{"formula": "Ba3SnSi3Se", "sg": "R3c", "xc": "r2SCAN+rVV10", "energy of formation [eV per atom]": -0.92}
{"formula": "SrCa2N2", "sg": "P-3m1, trigonal", "xc": "r2SCAN meta-GGA", "volume [Å³ per atom]": 18.4}
{"formula": "Li2PbW3O12", "sg": "P2/c, monoclinic", "xc": "r2SCAN+U", "density [g/cm³]": 7.68, "energy above competing phases [meV/atom]": 11}
{"formula": "Co2As2O7 (cobalt pyroarsenate)", "sg": "P21/c, monoclinic", "xc": "r2SCAN meta-GGA", "bulk modulus [GPa]": 102}